First-principles data

According to r2SCAN on HSE06 geometries, the (N_O–In_Hf) defect complex in monoclinic HfO2 (charge +1, spin 1/2, on the O site with 3 Hf at a mean 2.08 Å, about C1 symmetry, nucleus: In with 6 O at 2.09 to 2.31 Å, part of the defect, 3.1 Å from the atom with the most spin) has an indium-115 quadrupole coupling constant eQV_zz/h of 179 MHz and a Voronoi spin population of the atom of 0.000 electrons. At the DD-PBE0 on HSE06 geometries level, the (Ga_In–C_O) defect complex in bixbyite In2O3 (charge +3, spin 1/2, on the In site with 6 O at a mean 2.19 Å, about C1 symmetry, nucleus: In with 5 O at 2.09 to 2.31 Å, 3.4 Å from the atom with the most spin) (remark: probably depends on the cell's size) shows an indium-115 quadrupole coupling constant eQV_zz/h of 224 MHz and a Voronoi spin population of the atom of 0.011 electrons. At the DD-PBE0 on HSE06 geometries level, Li on Zn's site next to Sn on Ga's site in InGaZnO4 (P2/m) (Ga and Zn ordered in rows, charge +1, spin 1/2, about C1 symmetry, nucleus: In with 6 O at 2.15 to 2.24 Å, 4.61 Å from the atom with the most spin) shows an indium-115 quadrupole coupling constant eQV_zz/h of 200 MHz and a Voronoi spin population of the atom of 0.000 electrons.